Calculated properties

Within r2SCAN+rVV10, hexafluoroacetylacetone (enol) adsorbed on Si(100)-(2×1), with one H on each dimer atom (coverage 0.85 per nm², intact) (remark: at best metastable, as a reacted form is lower in r2SCAN+rVV10) is found to have a minimum nonbonded O(ads)···H(surf) distance of 2.67 Å. O2 adsorbed on amorphous Si3N4 with 4.3 NH2 and 4.3 NH per nm² (coverage 0.86 per nm², intact) was studied in r2SCAN+rVV10 (remark: one small patch, and a learned potential made the glass; the surface is metastable, as it has a lower form; at best metastable, as a reacted form is lower in r2SCAN+rVV10), where its minimum nonbonded O(ads)···H(surf) distance equals 2.37 Å and its largest change in O-O bond length on adsorption equals 0.001 Å.